Computed values

Task: estimate the rev-vdW-DF2 result for SiO* → O* + Si* on Co/Si-terminated CoSi(100) (remark: this method missed its lab check).
Answer: activation barrier relative to the adsorbed reactant 0.58 eV and transition-state energy referenced to the vapor-phase reactant -1.97 eV